SrZn3Ga9 (C2/m) was studied in HSE, where its near-Fermi-level density of states (DOS, window half-width ≈ 0.4 eV) equals 0.306 states/eV per atom.

Within SCAN, GaIn2Te3 (C2/m) is found to have a near-Fermi-level density of states (DOS, window half-width ≈ 0.4 eV) of 0.401 states/eV per atom.

Within r²SCAN, a hafnium-on-zirconium substitution (8-fold site) in Pb3TeZr5 (P63/mcm) (substitution level 1/20) is found to have a near-Fermi-level density of states (DOS, window half-width ≈ 0.4 eV) of 0.470 states/eV per atom.

Within DFT-LDA, a tungsten-on-scandium substitution in ScTeZr (P4/nmm) (substitution level 1/8) is found to have a near-Fermi-level density of states (DOS, window half-width ≈ 0.4 eV) of 0.780 states/eV per atom.

A copper-on-palladium substitution (next to 4 Mo and 8 Pd) in MgMoPd6 (P4/mmm) (substitution level 1/24) was studied in r²SCAN (remark: doubtful), where its near-Fermi-level density of states (DOS, window half-width ≈ 0.4 eV) equals 0.465 states/eV per atom, its total spin magnetic moment of the cell equals 2.947 μ_B and its largest on-site spin moment equals 0.688 μ_B.

A neutral hafnium-on-aluminum antisite in AlCoHf (P31m) (27 atoms/cell) was studied in vdW-DF-cx, where its near-Fermi-level density of states (DOS, window half-width ≈ 0.4 eV) equals 0.670 states/eV per atom.

Within HSE, a neutral zirconium monovacancy (16-fold site) in O2ZnZr4 (P21/m) (28 atoms/cell) is found to have a near-Fermi-level density of states (DOS, window half-width ≈ 0.4 eV) of 0.360 states/eV per atom.

Within HSE, Nb3Mo3CoAl (R3) is found to have a near-Fermi-level density of states (DOS, window half-width ≈ 0.4 eV) of 0.591 states/eV per atom, a spin polarization near the Fermi level of 11.88 % and a largest on-site spin moment of 2.257 μ_B.